At the LDA level, SnGeSeTe in R3m (remark: doubtful: the gap is so narrow that the bands may be inverted) shows a harmonic mean of the directional hole effective masses of 0.179 m0.

At the PBEsol level, Fe2Pt3Co3 in P4mm shows a volume of 12.5 Å^3/atom.

According to HSE06@PBE, Ga3PAs2 in Pmm2 ((100) plane strained biaxially by +2%) has a computed band gap Eg of 1.32 eV.

At the PBEsol level, VTiSiGe in Pm shows a formation energy from the elements of -0.42 eV per atom.

According to r2SCAN, Sr2H3I in P-3m1 (-2% axial strain in the [1-100] direction) has a harmonic mean of the directional hole effective masses of 0.372 m0.

At the MACE-MPA-0 (machine-learned potential) level, NiPdGeSi in Pm shows a G_Hill of 56.38 GPa and an aggregate Young's modulus Y (VRH) of 148.8 GPa.

At the HSE06 level, ideal beta-cristobalite germanium(IV) oxide shows a computed band gap Eg of 4.60 eV. Experiment gives GeO2 (rutile, P42/mnm) a band gap of 4.68 eV.

According to PBE, Pt5Nd in P6/mmm has a net magnetization of 0.53 μB per atom.